Simulation summary

We ran DFT-r2SCAN on HfTiCoIr in F-43m and found that its ε″ (interband, 3 eV) is 21 and its ε″ (interband, 5 eV) is 17.
We ran DFT-r2SCAN on Pt5Zn4Ga in P4/mmm and found that its compression modulus is 197 GPa.
We ran r2SCAN+rVV10 on Ac1 Rb1 S3 Sn1 in P2_1/m, No. 11 and found that its valence-band separation E_v1 − E_v2 is 0.70 eV.
When Ga1 Nb1 Rh1 in P-6m2, No. 187 is calculated with DFT-r2SCAN, the density of states at the Fermi level is 0.41 per eV per atom.